Calculated properties

With r2SCAN, we obtain for Hf6PtAl2 in P-62m a shortest Hf–Pt distance of 2.69 Å and a shortest Hf–Al distance of 2.94 Å.

Calculations on orthorhombic Bi2RuY5 in #62 with r2SCAN+rVV10 yield a shortest Y–Ru distance of 2.73 Å and a shortest Y–Bi distance of 3.17 Å.

With r2SCAN, we obtain for La3Ir2Al4 in C2/m a shortest Ir–Al distance of 2.46 Å, a shortest La–Ir distance of 3.07 Å and a shortest La–Al distance of 3.27 Å.

Calculations on cubic AlRuCoNb in #216 with r2SCAN yield a shortest Co–Al distance of 2.63 Å, a shortest Nb–Co distance of 2.63 Å and a shortest Nb–Ru distance of 2.63 Å.

Calculations on tetragonal AuCu3Sr2Ge4 in #115 with r2SCAN yield a shortest Cu–Ge distance of 2.46 Å, a shortest Au–Ge distance of 2.57 Å and a shortest Sr–Ge distance of 3.27 Å.

Calculations on tetragonal AlRh2TiLa in #119 with r2SCAN yield a shortest Rh–Al distance of 2.53 Å, a shortest Ti–Rh distance of 2.53 Å and a shortest La–Rh distance of 3.21 Å.

With r2SCAN, we obtain for orthorhombic AgCaSr in #62 a shortest Ca–Ag distance of 3.16 Å and a shortest Sr–Ag distance of 3.50 Å.

Calculations on monoclinic Al3Cr4Hf2C3 in #15 with r2SCAN yield a shortest Cr–C distance of 1.98 Å, a shortest Hf–C distance of 2.27 Å and a nearest-neighbour Al–Al distance of 2.60 Å.